Calculated properties

reaction Ta(N(CH3)2)4* → Ta(N(CH3)2)3* + N(CH3)2* on N-terminated ε-TaN(10-11) / r2SCAN+rVV10//rev-vdW-DF2 (remark: the same calculation in rev-vdW-DF2 missed its lab check) / barrier height from the adsorbed reactant to the transition state 0.03 eV
the reaction chd* → cyclo[CH2CHCHCHCHCH]* + H* on Ru(0001) precovered with 1.9 (EtCp) per nm², 1.59 nm² cell, chd: 1,3-cyclohexadiene / RPBE//rev-vdW-DF2 (remark: any barrier to entering the layer is left out) / TS energy vs. gas-phase reactant 0.43 eV
lone Cu adatom on the Si-alloyed Ta(110) surface, with Si in 25% of top-layer sites / r2SCAN+rVV10 (remark: the added element's arrangement is assumed) / shortest distance to an Si atom at the most stable adsorption site 2.30 Å / height above the topmost atom of the clean surface at the most stable adsorption site 1.42 Å / Bader charge in the most favourable adsorption site -0.53 e / magnitude of the Hirshfeld atomic spin population N↑ − N↓ of the adatom at the minimum-energy site 0.00 Bohr magnetons
one Mn atom on a free-standing 1H-MoTe$_2$ sheet with an O impurity on one Te site of the upper surface, at its adsorption site for approach from above, sheet supercell of 63 atoms / r2SCAN+rVV10 / E$_{HOMO}$ − E$_{vac}$ (atom side) -4.42 eV / LUMO energy relative to the vacuum level on the atom's side -3.94 eV
the gas-phase dissociation WBr5 → WBr4 + Br / r2SCAN-D4//ωB97X-D3(BJ) (remark: not checked against measurements) / bond dissociation energy at 0 K 2.19 eV
amorphous In-Ga-O with In:Ga = 1:1, O atom (bonded to 1 In and 2 Ga at 1.83 to 2.22 Å), no defects, quench #3 / r2SCAN with semicore states (remark: such values missed their lab check; a learned potential made the glass) / ¹⁷O QCC (C_Q) 5.76 MHz
ferroelectric LiNbO3 in R3c, interstitial W / r²SCAN (remark: the guest may have taken a host atom's site) / tungsten Bader net charge at a total defect charge of +6 3.17 e / tungsten Bader net charge at a total defect charge of +5 2.86 e / tungsten Bader net charge at a total defect charge of +2 2.21 e
ordered Ge$_{0.25}$Si$_{0.75}$ in P$\bar{4}$m2, tetragonal, Ge-site W, ordered alloy / r2SCAN with HSE06 band edges (remark: spin-orbit coupling matters here, and is left out; less sure for a partly filled d or f shell; a charge may not be stable; this method missed its lab check) / charge-state transition level (0/-) referenced to the VBM 0.88 eV / charge-state transition level (0/-) under the CBM 0.04 eV
the (323) twin boundary in C11b MoSi2 / LAK + Landauer transport (remark: the same calculation in r2SCAN missed its lab check on pure metals' clean boundaries; sensitive to the cell, as the crystal has few channels) / specific resistance (resistance × area) 25.7 fΩ m² / R̄ 74.1 % / Landauer conductance per unit cross-sectional area 0.02886 ×10¹⁵ S/m²
quartz (silicon dioxide) in P3$_2$21, trigonal, O-As pair (O$_{i}$–As$_{Si}$), charge +1, atom: O with 1 O at 1.48 Å and 1 As at 1.73 Å, part of the defect / r2SCAN ΔSCF (remark: such values missed their lab check) / initial-state term of ΔE$_B$(O 1s) (defective minus perfect crystal) 4.07 eV
gaseous BF(NH2), name: amidofluoroboron / ωB97M-V//ωB97X-D3(BJ) / B 2p component of the MO emptied upon vertical ionization 37 % / B 2s component of the MO emptied upon vertical ionization 35 % / F 2p component of the MO emptied upon vertical ionization 9 % / H 1s component of the MO emptied upon vertical ionization 6 % / ionized-orbital character not attributable to occupied free-atom shells (vertical ionization) 9 % / RMS radius of the orbital vacated by vertical ionization 1.4 Å
cubic zinc-blende GaN with 8.33% of the cations substituted by Zn and 4.17% by Nb, cell and ions relaxed to zero stress, single Ga$_{42}$Zn$_4$Nb$_2$N$_{48}$ SQS cell / r2SCAN+rVV10 / effective CN of N 3.9 / mean bond distance of N to its bonded neighbours 1.951 Å
[WO(C$_6$H$_4$O$_2$)(OH)$_2$(H$_2$O)] species in an aqueous medium, distorted octahedral, singlet, ligand bound by 2 phenolic O; ligand, in any protonation state: catecholate / ωB97M-V/SMD//B3LYP-D4 with no outer waters / HOMO energy level (E$_{HOMO}$) -8.208 eV / LUMO energy (may be a diffuse state) -0.080 eV / continuum solvation energy -125.1 kJ/mol / dipole moment 11.11 D
gas-phase reaction CF → C + F / a collision-limit estimate on PBE0-D3(BJ) (remark: not checked against measurements) / maximum possible log10 k∞ at 200 °C, k∞ in s⁻¹ -45.9 / maximum possible log10 k∞ at 300 °C, k∞ in s⁻¹ -35.2 / maximum possible log10 k∞ at 400 °C, k∞ in s⁻¹ -27.6
nickel monosilicide in Pnma, orthorhombic, free-standing 0.47 nm diameter [001] nanowire, longitudinal transport at 300 K, one 8-atom Ni$_4$Si$_4$ unit per period / PBEsol on rescaled r2SCAN geometries (remark: not checked against measurements) / ballistic Landauer conductance 2.06 G₀ / specific ballistic conductance G$_b$/A 0.941 ×10¹⁵ S/m² / ballistic conductance per area normalized to the bulk value 1.84 / σ/σ$_{bulk}$ in the constant relaxation time approximation with τ = τ$_{bulk}$ 1.16 / majority-spin fraction of the ballistic conductance 50 %
gas-phase reaction Sn(vinyl)Cl3 → SnHCl3 + C2H2 / transition-state theory on ωB97M-V//PBE0-D3(BJ) (remark: not checked against measurements) / log10 of the high-pressure-limit rate constant in s⁻¹ at 200 °C -26.1 / log10 of the high-pressure-limit rate constant in s⁻¹ at 300 °C -19.1 / log10 of the high-pressure-limit rate constant in s⁻¹ at 400 °C -14.2
amorphous Ga-Zn oxide (Ga:Zn = 2:1), O atom (neighbours Ga at 1.85 Å (which has 4 O), Ga at 1.92 Å (4 O), Ga at 1.96 Å (5 O); 2.21 Å from the defect) at an O vacancy (charge +2; the missing O was bonded to 3 Ga; nearest metals Ga at 2.0 Å, Ga at 2.2 Å, Ga at 2.4 Å, Zn at 3.1 Å and Ga at 3.1 Å) / HSE06 ΔSCF on r2SCAN geometries (remark: not checked against measurements; a learned potential made the glass; without the cell's charged background, about 0.2 eV higher per unit of positive charge) / O 1s core-level shift (CLS) from the mean O binding energy in the pristine film 1.12 eV
aqueous [Zn(C6H5O)(H2O)5]⁺, octahedral, singlet, ligand bound by 1 phenolic O; ligand, in any protonation state: phenolate / ωB97M-V/SMD//B3LYP-D4 with no outer waters / intrinsic atomic orbital partial charge on zinc 1.57 e / intrinsic atomic orbital charge on the phenolate ligand -0.87 e / average intrinsic atomic orbital (IAO) charge per coordinated water molecule 0.06 e / max q$_{IAO}$(H) 0.432 e
clean (100) surface of TiN, reaction SiMe3(OMe) → C4H11OSi* + H* (by C-H scission, with the H going to the surface's N; SiMe3(OMe) = methoxytrimethylsilane), in-plane cell area 1.16 nm² / RPBE//r2SCAN+rVV10 (remark: r2SCAN+rVV10 missed its lab check on barriers) / transition-state energy relative to the adsorbed state 1.16 eV / ΔE‡ relative to the separated reactants 1.61 eV
180° domain wall on (100) in polar orthorhombic (Pca21) HfO$_2$, with the tetragonal pattern kept and the polar layers shifted by half a cell / HSE06 on r2SCAN+rVV10 geometries (remark: not checked against measurements) / domain wall energy 385.6 mJ/m²
the reaction MoCp2(NH)* + H* → MoCp(NH)* + CpH* on Mo/N-terminated β-Mo2N(001) / RPBE//rev-vdW-DF2 (remark: the program warned about an electronic state; a lower path, on which other bonds change too, may exist) / E$_{act}$ vs. separately adsorbed reactants 1.35 eV
amorphous SnO2 / r²SCAN (remark: a learned potential made the glass; not checked against measurements) / mean Sn–O bond length 2.082 Å / average coordination number of Sn 5.79 / average coordination number of O 2.90
single Ir adatom on 1 ML pseudomorphic Ir/Rh(111) / RPBE (remark: not checked against measurements; the added element's arrangement is assumed) / ΔE$_{hop}$, easy direction 0.365 eV
gas-phase ion-pair formation e⁻ + CoCl2(OMe2) → CoCl2⁻ + Me2O⁺ + e⁻ / r2SCAN-D4//ωB97X-D3(BJ) (remark: not checked against measurements) / minimum energy thermochemically required for the reaction at 0 K 7.77 eV